Calculations on CrTa2O6 [P21/c] with r2SCAN+U+rVV10 yield a net moment of 0.00 μB per atom.

Calculations on W8Os2C7 [R-3m] with r2SCAN meta-GGA yield a net moment of 0.00 μB per atom.

With optB86b-vdW, we obtain for rhombohedral BiAlO3 [R3c] a net moment of 0.00 μB per atom.

With DFT (PBE), we obtain for orthorhombic Be4CN4 [Cmcm] a net moment of 0.00 μB per atom.

With DFT (PBE), we obtain for tetragonal HfZrTa4Si2 [I-4m2] a net moment of 0.00 μB per atom.

With r2SCAN meta-GGA, we obtain for Ti2O3Cl2 [I213] a net moment of 0.00 μB per atom.

With r2SCAN+U, we obtain for monoclinic Ba3FeOsO7 [Cm] (remark: the magnetic order is undecided) a net moment of 0.17 μB per atom.

Calculations on trigonal BaMg2MnH8 [P-3m1] with r2SCAN meta-GGA yield a net moment of 0.00 μB per atom.

With r2SCAN+U, we obtain for orthorhombic Bi3Ni2TaO9 [P2_12_12_1] a net moment of 0.00 μB per atom.

Calculations on orthorhombic GeAsSe [P222_1] with r2SCAN+D4 yield a net moment of 0.00 μB per atom.

With r2SCAN meta-GGA, we obtain for orthorhombic Ca9Si3Sb2 [Pnma] a net moment of 0.00 μB per atom.

With r2SCAN meta-GGA, we obtain for Na2Fe2OSe2 [I4/mmm] a net moment of 0.00 μB per atom.

With r2SCAN+rVV10, we obtain for Ti2N2BrF [P21/m] a net moment of 0.00 μB per atom.

With r2SCAN meta-GGA, we obtain for orthorhombic SiP2 [Pbam] a net moment of 0.00 μB per atom.

Calculations on hexagonal Ti6FeSb2 [P-62m] with DFT (PBE) yield a net moment of 0.00 μB per atom.

With DFT (PBE), we obtain for monoclinic Cr2F5 [C2/m] a net moment of 0.00 μB per atom.